DFT results

ωB97M-V/SMD//B3LYP-D4 gives the first transition state in the wet etching of Ga$_{2}$O$_{3}$ by F⁻(aq), modeled as Ga-O bond breaking in the GaCl$_{2}$(H$_{2}$O)-OGa(OH)$_{2}$(H$_{2}$O) cluster (3 further explicit waters, etchant at 1 mol/L, a path on which the metal first binds the new group; at this point: Ga-F forms) a Ga-O Wiberg bond order (bond to the leaving group) of 0.49, an intrinsic atomic orbital charge on the central Ga of 1.04 e, an intrinsic atomic orbital charge on the leaving O of -0.83 e and a Ga-F Wiberg bond order (forming bond) of 0.14.
PBEsol on HSE06 geometries predicts that Ge on the Al site next to Ca on the Al site in alpha-aluminum oxide (charge +2, spin 1, about C1 symmetry, nucleus: Ca with 6 O at 2.07 to 2.35 Å, part of the defect, 4.13 Å from the atom with the most spin) has a quadrupole coupling eQVzz/h of ⁴³Ca of 4.04 MHz and a net spin on the atom (in its Voronoi cell) of 0.031 electrons.